Simulation summary

Formula; System; Functional; Remark; Result
free-standing ZrO2 slab (parent phase: antipolar orthorhombic Pbca, orientation: (100), cation layers: 6); indexing cell: 10.1 × 5.3 × 5.1 Å, in-plane lattice: relaxed, reference area: as cut, surfaces: bare; r2SCAN+rVV10; "not checked against measurements; the k-mesh can miss a band edge"; bulk-referenced electron affinity (average of the two surfaces) 3.52 eV
freestanding (100)-oriented HfO2 thin film 2 cation layers thick, cut from the ferroelectric orthorhombic Pca2_1 phase; bulk P along [001], 2 surface oxygen per face per 25 Å² cell replaced, each by 2 fluorine atoms; one-shot HSE06 on r2SCAN+rVV10 orbitals and geometries; "not checked against measurements; the k-mesh can miss a band edge"; bulk-referenced electron affinity (average of the two surfaces) 4.21 eV
freestanding (111)-oriented Hf0.5Zr0.5O2 thin film 4 cation layers thick, cut from the ferroelectric orthorhombic Pca2_1 phase; P along c, Hf and Zr ordered on alternate planes, 1×2 in-plane supercell, transfer of 1 O²⁻ per 91 Å² from the negative side to the positive side; one-shot HSE06 on r2SCAN+rVV10 orbitals and geometries; "not checked against measurements; the k-mesh can miss a band edge"; "electron affinity E_vac − E_C (bulk E_C, surface with positive bound polarization charge) 2.29 eV; depth of the bulk conduction band minimum below the vacuum level of the negative polar face 2.11 eV"